Calculated properties

Within optB88-vdW, Y2AuCuSb4 (space group P-4m2) (+3% biaxial strain in the (001) plane) is found to have a theoretical band gap of 0.00 eV.
trigonal ordered In₀.₅Ga₀.₅Sb (space group P3m1) was studied in DFT (PBE), where its lattice constant a equals 4.530 Å, its lattice constant c equals 7.481 Å, its density equals 5.346 g/cm³ and its mean distance to the nearest neighbour equals 2.744 Å.
In5GaN6 (space group P31m) (+3% uniaxial strain along [1-100]) was studied in DFT (LDA), where its mean transverse strain equals -0.950 %.
Within PBE+D3(BJ), SrZrO2I2 (space group P4mm) is found to have an energy of formation of -2.56 eV per atom.
Within PBEsol+D3(BJ), Al4SbAs3 (space group P-43m) (-1.5% uniaxial strain along [001]) is found to have a hole mass (harmonic mean over directions) of 0.206 m_e, an energy relative to the unstrained cell of 1.079 meV/atom and a uniaxial stress, positive in tension of -0.937 GPa.
Within HSE06@PBE, rhombohedral ordered Cd₀.₅Zn₀.₅Te (space group R3m) is found to have a theoretical band gap of 1.57 eV.
tetragonal ordered Hf₀.₂₅Zr₀.₅Ti₀.₂₅O₂ (space group I-42m) ((110)-plane biaxial strain: -3%) was studied in hybrid DFT (HSE06), where its theoretical smallest direct gap equals 5.166 eV.
hexagonal RhCo (space group P-6m2) ((0001)-plane biaxial strain: +2%) was studied in MS2, where its net moment equals 1.30 μB per atom.
Ge3SiO8 (space group C2/m) (+1% uniaxial strain along [001]) was studied in DFT (PBE), where its volume equals 9.3 Å³ per atom.
Within DFT (LDA), orthorhombic CuZn₃Sn₂ (space group Pmm2) ((100)-plane biaxial strain: +1%) is found to have a volume of 18.3 Å³ per atom.
tetragonal TiCo₂Al (space group P4/mmm) ((110)-plane biaxial strain: +1%) was studied in EAM (force field), where its energy relative to the unstrained cell equals -0.694 meV/atom and its mean in-plane stress, positive in tension equals -0.681 GPa.
A nanosheet of tungsten disulfide (uniaxial Δa/a0 = +1% at fixed transverse dimensions, with a the shortest lattice vector) was studied in DFT (r2SCAN), where its energy relative to the unstrained cell equals 1.273 meV/atom and its uniaxial stress, positive in tension equals 1.509 N/m.
Within DFT (LDA), BN (space group Fm-3m) is found to have an energy relative to the P63/mmc structure of 1652 meV/atom.
orthorhombic Zr₃Ta₃Ga₄ (space group Amm2) was studied in PET-OMat-S (machine-learned potential), where its energy of formation equals -0.35 eV per atom.
Within DFT (PBEsol), trigonal lanthanum lutetium oxide (space group P3m1) is found to have a volume of 14.1 Å³ per atom.
Within PET-MAD-S 1.6 (machine-learned potential), orthorhombic CsGeI₂Br (space group Pmmm) is found to have a volume of 39.3 Å³ per atom.
orthorhombic YSc₃AlInN₆ (space group Pmm2) was studied in DFT (PBEsol), where its lattice constant a equals 3.194 Å, its lattice constant b equals 4.576 Å, its lattice constant c equals 9.526 Å, its density equals 5.362 g/cm³, its mean distance to the nearest neighbour equals 2.221 Å and its shortest distance from N to its first shell of neighbours equals 2.145 Å.
Pb3SnO4 (space group Pm) was studied in DFT (LDA) (remark: doubtful: the k-points may have missed a band edge, or a crossing of bands), where its mean electron mass equals 0.46 electron masses.
trigonal ordered In₀.₅Ga₀.₅As (space group P3m1) ((11-20)-plane biaxial strain: +1.5%) was studied in PET-MAD-S 1.6 (machine-learned potential), where its volume equals 26.2 Å³ per atom.
wurtzite MgTe (space group P63mc) was studied in DFT (PBEsol), where its elastic constant C33 equals 56.20 GPa, its elastic constant C44 equals 9.84 GPa, its Poisson's ratio (Hill average) equals 0.362, its longitudinal speed of sound in a polycrystal equals 3.688 km/s, its transverse speed of sound in a polycrystal equals 1.717 km/s and its elastic Debye temperature equals 178.8 K.
Within r²SCAN+rVV10, tetragonal RhCoAl₂ (space group P4/mmm) (remark: doubtful: it includes the strain energy of another functional's geometry) is found to have an energy of formation of -0.86 eV per atom.
Within PW91, trigonal ordered W₀.₂₅Mo₀.₇₅N (space group P-3m1) is found to have a density of states within about 0.2 eV of the Fermi level of 0.372 states/eV per atom.
B2 silver chloride was studied in DFT (r2SCAN), where its density equals 6.094 g/cm³, its mean distance to the nearest neighbour equals 2.938 Å, its lattice constant a equals 3.393 Å and its shortest distance from Ag to another atom equals 2.938 Å. Measurements on AgCl (cerargyrite, Fm-3m) find a density of 5.6 g/cm³.
Within SevenNet-l3i5+D3(BJ) (machine-learned potential), In2GaN3 (space group Cm) is found to have an energy relative to the Imm2 order of 13.11 meV/atom.